Calculated properties

Q: What does r2SCAN+rVV10 give for zinc telluride [Pmmn, #59]?
A: The splitting of the top two valence bands is 0.00 eV.